Computed values

r²SCAN run on diamond-cubic Ge (Fd-3m), As on Ge's site next to interstitial O, at the measured lattice, charge +1 finished: Bader charge on a single Ge atom at 1.6 Å from the defect centre = 0.70 e, Bader charge on a single Ge atom at 2.7 Å from the defect centre = 0.14 e, Bader charge on a single Ge atom at 2.9 Å from the defect centre = 0.12 e, Bader charge on a single Ge atom at 3.2 Å from the defect centre = 0.56 e, Bader charge on a single Ge atom at 3.5 Å from the defect centre = -0.02 e, average partial charge from Bader analysis of 2 germanium atoms 3.6 Å away from the defect center = 0.00 e